a-In–Ga–Zn–O with cation ratio In:Ga:Zn = 1:2:1, O atom (bonded to 2 In, 1 Ga and 1 Zn; 2.98 Å from the defect) at interstitial H (charge -1; as a hydroxyl; nearest metals In at 2.6 Å, In at 2.6 Å, Ga at 2.7 Å, Ga at 2.8 Å and Ga at 3.0 Å) by HSE06 on r²SCAN geometries (remark: such values missed their lab check; a learned potential made the glass; metals trap two of the electrons, and in HSE06 such forms are almost never as stable as charge +1; includes a lasting rearrangement of the glass) => C_Q(¹⁷O) -2.47 MHz
amorphous-phase Al2O3 with a clean, unfunctionalized surface, etch step Cl2(g) → Cl (on 1 Al) + Cl (on 1 O), with the surface's Al-O formed (Cl2 breaking its Cl-Cl bond), in-plane cell area of 1.11 nm² by transition-state theory on r²SCAN+rVV10 (remark: not checked against measurements; one patch of a glass that a learned potential made) => log10 of the rate of passage through the TS in s⁻¹ per free site from the gas-phase reactant at 1 Torr and 250 °C 1.9, log10 of the rate of passage through the TS in s⁻¹ per free site from the gas-phase reactant at 1 Torr and 600 °C 2.1, common logarithm of the rate coefficient in s⁻¹ for crossing the barrier from the adsorbed state at 25 °C 1.2, common logarithm of the rate coefficient in s⁻¹ for crossing the barrier from the adsorbed state at 250 °C 6.0, common logarithm of the rate coefficient in s⁻¹ for crossing the barrier from the adsorbed state at 600 °C 8.5
reaction 2 NiCp2(g) + 3 Al(CH3)3(g) + 13/2 H2(g) → Ni2Al3(s) + 4 CpH(g) + 9 CH4(g) by ωB97M-V with measured sublimation enthalpies and rev-vdW-DF2's formation energy of the solid (remark: this method missed its lab check) => reaction enthalpy at 298 K -9.61 eV
zinc-blende gallium(III) phosphide, Ga-on-P antisite, q = -1, S = 1/2, approximate Cs symmetry by r²SCAN on HSE06 geometries => N↑ − N↓ summed over all Ga atoms 0.64 electrons, N↑ − N↓ summed over all P atoms 0.36 electrons
reaction SiF3-H + HF2⁻ in water with NH4⁺, breaking the Si-H bond, 3 additional explicit water molecules, 1 M preassociated etchant, associative pathway by LC-ωPBE-D3(BJ)/SMD//B3LYP-D4 (remark: this method missed its lab check; the change with temperature is unreliable; rough, as its top isn't a saddle) => log10 of the per-bond transition state theory rate in s⁻¹ at 80 °C with 1 M preformed etchant complex 6.7
S substituting for one Si atom in the top layer of Si/Ti-terminated Ti5Si3(0001) by rev-vdW-DF2 (remark: this method missed its lab check on pure metals; reference state: not fully relaxed) => ΔE_seg (this site minus the equivalent site at 5.1 Å depth) -1.37 eV
tetragonal dimolybdenum nitride (I4_1/amd), Pd replacing Mo by RPBE on r²SCAN geometries (remark: not checked against measurements; the host's order may not be its lowest; the perfect host can distort, which makes this less sure; may not be converged with the cell's size) => defect formation energy of dissolved Pd, chemical potentials fixed by bulk Pd and bulk Mo 0.57 eV
Zn2SiO4 (amorphous), reaction Zn-O + HCl → Zn-Cl + H-O of one molecule with one Zn-O bond, one 1.92 Å target bond screened for a low TS and a low product, attacked Zn coordinated by 4 O, leaving O coordinated by 1 Si and 2 Zn at 94° and 153° to the bond by r²SCAN on r²SCAN+rVV10 geometries (remark: the same calculation in r2SCAN+rVV10 missed its lab check on reaction energies; a learned potential made the glass; other bonds change too; the search is unsure in glasses with a metal; the molecule splits at another bond first; the attacked bond doesn't fully break; counted from a lower form of the glass) => reaction energy relative to the gas-phase molecule and the pristine glass (negative = exothermic) -1.83 eV